GGA-PBEsol predicts that a neutral V_Ti center in TiNbMo2 (Fm-3m) (32-atom supercell) has an average DOS within approximately ±0.4 eV of the Fermi level of 1.021 states/eV per atom.
HSEsol gives a neutral V_Si center (3-fold site) in Y2Au2Si3 (P21/m) (28-atom supercell) an average DOS within approximately ±0.4 eV of the Fermi level of 0.251 states/eV per atom.
GGA-PBEsol gives CaPtGe (P31m) an average DOS within approximately ±0.4 eV of the Fermi level of 0.445 states/eV per atom.
rev-vdW-DF2 gives a neutral Al vacancy (site 2 of 3) in Rh4PtAl5 (P4/mmm) (40-atom cell) an average DOS within approximately ±0.4 eV of the Fermi level of 0.308 states/eV per atom.
GGA-PBEsol predicts that a sheet of Ti2ZrMoSe8 has an average DOS within approximately ±0.4 eV of the Fermi level of 0.482 states/eV per atom, a near-EF spin polarization of 4.06 % and a largest single-site spin moment (m_max) of 0.486 μB.
GGA-PBEsol predicts that a neutral V_Ag center (site 2 of 3) in Ag5Al3 (C2/m) (24-atom supercell) has an average DOS within approximately ±0.4 eV of the Fermi level of 0.263 states/eV per atom.
r2SCAN+D3(BJ)-ATM+SOC gives HfRhPtAl (I-4m2) an average DOS within approximately ±0.4 eV of the Fermi level of 0.267 states/eV per atom.
LDA gives Y6NiSn2 (P-62m) an average DOS within approximately ±0.4 eV of the Fermi level of 1.365 states/eV per atom.
HSE06 predicts that Sr2CaAu4Ga3 (P-4m2) has an average DOS within approximately ±0.4 eV of the Fermi level of 0.400 states/eV per atom.
r²SCAN gives a neutral O interstitial in Fe4RhPt (F-43m) (24-atom cell) an average DOS within approximately ±0.4 eV of the Fermi level of 0.597 states/eV per atom, a near-EF spin polarization of -43.10 %, a net spin magnetization integrated over the cell of 50.2 μB and a largest single-site spin moment (m_max) of 3.023 μB.
r2SCAN+rVV10 predicts that a neutral V_Co center (site 5 of 6) in Co3Cu2 (Cm) (30-atom supercell) has an average DOS within approximately ±0.4 eV of the Fermi level of 0.740 states/eV per atom, a near-EF spin polarization of -62.67 %, a net spin magnetization integrated over the cell of 31.83 μB and a largest single-site spin moment (m_max) of 1.980 μB.
r²SCAN predicts that Nb substituting for Sc in YScPt2 (Fm-3m) (1 in 8) has an average DOS within approximately ±0.4 eV of the Fermi level of 0.598 states/eV per atom.
rVV10 gives a Sb_Te center in TaPt2Se5Te (Cm) (site fraction 1/6) an average DOS within approximately ±0.4 eV of the Fermi level of 0.345 states/eV per atom.
GGA-PBEsol gives PdAu3Cu2In3 (P-62m) an average DOS within approximately ±0.4 eV of the Fermi level of 0.327 states/eV per atom.
HISS gives SrAg2BiF8 (P-1) (remark: doubtful: the average over energy may be far from the value at the Fermi level itself, and can even change the other way) an average DOS within approximately ±0.4 eV of the Fermi level of 0.404 states/eV per atom.
mBEEF gives TaTi7N4 (C2/m) (far pair) an average DOS within approximately ±0.4 eV of the Fermi level of 0.470 states/eV per atom.
BEEF-vdW gives TaMnNi5Rh (Pmmm) an average DOS within approximately ±0.4 eV of the Fermi level of 0.847 states/eV per atom, a near-EF spin polarization of 5.72 %, a largest single-site spin moment (m_max) of 3.534 μB and an energy of mixing ΔE_mix (reference states: TaMnRh6 and TaMnNi6, both in space group P4/mmm) of 2.069 meV per atom.
BLYP predicts that TaGe2 (P3212) has an average DOS within approximately ±0.4 eV of the Fermi level of 0.320 states/eV per atom.
r²SCAN gives a Pb_Mg center (site 2 of 3) in CaMg5Pt6 (Cmmm) (site fraction 1/15) an average DOS within approximately ±0.4 eV of the Fermi level of 0.236 states/eV per atom.
GGA-PBEsol gives Mg2RhIn3 (Pmma) an average DOS within approximately ±0.4 eV of the Fermi level of 0.341 states/eV per atom.
HSE12s gives Sr2Ir4InSb3 (P-4m2) an average DOS within approximately ±0.4 eV of the Fermi level of 0.423 states/eV per atom.
GGA-PBEsol gives a neutral H_i center in Y2ZnIn (Fm-3m) (32-atom supercell) an average DOS within approximately ±0.4 eV of the Fermi level of 0.647 states/eV per atom.
HSE06 gives a Pd_Au center in AuCuAl (Ama2) (site fraction 1/12) an average DOS within approximately ±0.4 eV of the Fermi level of 0.223 states/eV per atom.
r²SCAN predicts that a Mo_Nb center in Nb3S4 (P63/m) (site fraction 1/12) has an average DOS within approximately ±0.4 eV of the Fermi level of 0.362 states/eV per atom.